Calculated properties

Crystal; Case; Method; Remark; Stacking energy relative to AcBbA BcCaB [meV per unit cell]; Vertical separation between the closest atomic planes of neighboring layers [Å]
a bilayer of α-In2Se3-type In2S3 (fourfold side down) on α-In2Se3-type In2S3 (fourfold side up) in AcBbA AbBcA stacking; at -4% biaxial strain, sites lettered from the bottom, anions in capitals; r2SCAN+rVV10; "not checked against measurements; a layer's own planes slip at some shifts, so it may keep its form only by symmetry"; 72.19; 3.738